formula & system & method & remark & ΔE vs. the preferred site-symmetry-1 configuration [eV] & average F nearest-neighbor distance [angstrom] & shortest F nearest-neighbor distance [angstrom] & longest F nearest-neighbor bond length [angstrom] & deviation of the fluorine position from the ideal site [angstrom] \\
\hline
Zn2SnO4 (P4122) doped with 1.5×10^21 cm^-3 F on O sites (3.12% substitution) & periodic array of neutral dopants, site beside 3 Zn and 1 Sn, at the undoped r2SCAN lattice, a competing form, moved to the site beside 2 Zn and 2 Sn, site symmetry 1 & DFT-r2SCAN & not checked against measurements & 0.25 & 2.282 & 2.166 & 2.444 & 0.13 \\